With ωB97M-V with measured sublimation enthalpies and rev-vdW-DF2's formation energy of the solid, we obtain for the reaction 2 Ni(EtCp)2(g) + 54 Al(CH3)2Cl(g) → Ni2Al3(s) + 24 AlH(CH3)2(g) + 27 Al(CH3)Cl2(g) + 18 C2H2(g) + 25 CH3(g) (remark: this method missed its lab check) a ΔrH(298 K) of 97.67 eV.